First-principles data

| compound | symmetry | case | method | result | experiment |
|---|---|---|---|---|---|
| SiGe | P21/m | - | LAK | calculated bandgap energy 0.98 eV | Si0.5Ge0.5 (alloy, amorphous): optical gap = 1.43 eV (film, hydrogenated a-Si,Ge:H, about 50 at.% Ge, magnetron sputtered, Tauc plot) |
| Au4InSb | P2/c | nickel atom occupying a gold lattice site (NiAu) (site 1 of 2), substituted fraction x = 1/16 | r²SCAN | near-Fermi-level density of states (DOS, window half-width ≈ 0.4 eV) 0.357 states/eV per atom | - |
| CsNa2Bi | P-3m1 | - | HSE | calculated minimum direct band gap 0.450 eV | - |
| Cu3BiS4 | Pmn21 | tin atom occupying a bismuth lattice site (SnBi), substituted fraction x = 1/4 | r²SCAN | substitutional energy -1.06 eV | - |
| Pt2CoPdNi4Si4 | I4mm | - | r²SCAN | near-Fermi-level density of states (DOS, window half-width ≈ 0.4 eV) 0.363 states/eV per atom; Hill-averaged shear modulus GH 75.53 GPa; E_VRH 203.5 GPa; enthalpy of mixing ΔH_mix from the P4mm end members PtPdNi2Si2 and PtCoNi2Si2 -2.559 meV atom⁻¹; Poisson's ratio (Voigt–Reuss–Hill average) 0.347; longitudinal sound speed in the polycrystalline material 5.617 km s⁻¹ | - |
| brownmillerite Sr2In2O5 | Ima2 | aluminum atom occupying an indium lattice site (AlIn) (6-fold site), substituted fraction x = 1/8 | GGA-PBEsol | substitutional energy -3.45 eV | - |
| SnZn2Sb2(100) surface | I4cm | 12.5 Å thick | HSE | workfunction 5.12 eV | - |
| ScMnRh2 | P4/mmm | zirconium atom occupying a scandium lattice site (ZrSc), substituted fraction x = 1/8 | r²SCAN | near-Fermi-level density of states (DOS, window half-width ≈ 0.4 eV) 0.402 states/eV per atom; spin polarization ratio near the Fermi energy 29.44 %; total magnetic moment per cell 35.91 μ_B; maximum site-projected spin moment 4.061 μ_B | - |
| Zr3Ir | Pm-3n | - | MS2 | near-Fermi-level density of states (DOS, window half-width ≈ 0.4 eV) 1.202 states/eV per atom | - |
| BaPtGa3(100) surface | I4mm | 13.4 Å thick | GGA-PBEsol | E_surf 0.93 J/m^2 | - |
| CaYPt2(110) surface | P4/mmm | 4.9 Å thick | GGA-PBEsol | workfunction 2.94 eV | - |
| BaIrIn2 | R3m | - | GGA-PBEsol | Debye temperature derived from elastic moduli 180.4 K | - |